Simulation summary

formula  space group  case  theory  remark  result
pre-reaction complex of the gas-phase oxidative addition Ir(acac)(CO) + HBr → IrH(acac)Br(CO)  -  singlet; acac: acetylacetonate  PW6B95-D3(BJ)//ωB97X-D3(BJ)  not checked against measurements  H − H(separated reactants) at 298 K -103.0 kJ/mol
reaction CoCl₂* → CoCl* + Cl* on Si-terminated CoSi₂(111) precovered with 3.6 N(CH₃)₂ per nm²  -  surface cell area 1.12 nm²  harmonic transition-state theory on rev-vdW-DF2  this method missed its lab check on clean surfaces' barriers; the layer rearranges into a higher form than its reference, and a lower one may exist  log10(kf/s⁻¹) at 200 °C 8.7; log10(kf/s⁻¹) at 300 °C 9.4; log10(kf/s⁻¹) at 400 °C 10.0; log10 of the reverse rate coefficient in s⁻¹ per surface site at 300 °C, for unit coverages of the reacting species 3.9; log10 of the reactive sticking probability at 300 °C, assuming no blocking by the layer 0.0
ScAl₃  Pm3̄m, cubic  substitutional Mg solute on the Al site at a coherent (111) twin boundary, twinned by reflection, its bulk site taken as zero  PBEsol on rescaled r²SCAN geometries (VASP)  not checked against measurements; the reference site may not be converged  E_site at d = 0.0 Å from the fault center (neighbors: 8 Al, 4 Sc) 0.021 eV; E_site at d = 2.3 Å from the fault center (neighbors: 8 Al, 4 Sc) 0.010 eV
InP:Ca (F-43m, N_Ca = 6.1×10²⁰ cm⁻³, 3.12% of In sites)  -  periodic dopant array, charge state q = 0, cell fixed to the undoped r2SCAN+rVV10 lattice, no SOC  r²SCAN  not checked against measurements  energy shift of the top of the valence band on doping, with the cores of the host atoms lined up 0.025 eV; Bloch spectral weight of the VB edge 96 %; calcium character of the valence band edge 1.7 %; ΔE_CBM (doped minus undoped, host cores aligned) 0.084 eV; Bloch spectral weight of the CB edge 94 %; Ca character of the CBM 0.1 %
single fluorine adatom on a bare TaC(100) surface  -  -  transition-state theory on r²SCAN+rVV10  this method missed its lab check on barriers  hop frequency per pathway in the easiest direction at 25 °C 2.4e-08 s⁻¹; hop frequency per pathway in the easiest direction at 100 °C 0.00029 s⁻¹; hop frequency per pathway in the easiest direction at 250 °C 13 s⁻¹; hop frequency per pathway in the easiest direction at 400 °C 5000 s⁻¹
Ge(100)-(2×1), with one OH and one H on each dimer, and every OH on the same side of the row  -  reaction O-H* + Ta(NMe2)5 → O-Ta(NMe2)4* + HNMe2 (first ligand exchange), 1.28 nm² cell  HSE06-D3(BJ)//r²SCAN+rVV10 with a ωB97M-V cluster correction  not checked against measurements  E_ads of the unreacted molecule (negative = bound) -1.16 eV; E(separated products) − E(separated reactants) -1.42 eV; reaction energy excluding product desorption (separated reactants to adsorbed products) -2.46 eV; E_des (product) 1.04 eV
monoclinic ZrO₂  -  Pt_Zr, net magnetization 1 μB (q = -1), 0 μB (q = -2), metastable geometry for q = -1  HISS  one charge is never the lowest (negative U); this method missed its lab check  charge-state transition level (2-/1-) referenced to the VBM 2.87 eV; charge-state transition level (2-/1-) under the CBM 3.27 eV
rock-salt MgO  -  Alᵢ, charge state +1, free-carrier scattering neglected, defect concentration 1 × 10²⁰ cm⁻³  HSE06 (partly with r²SCAN force constants) + T-matrix and Boltzmann transport  the same calculation in r2SCAN missed its lab check on dopants that give free carriers; the defect's scattering is probably a little low  lattice thermal conductivity κL at 300 K with the defect modeled as a massless force-constant perturbation 30.3 W/m-K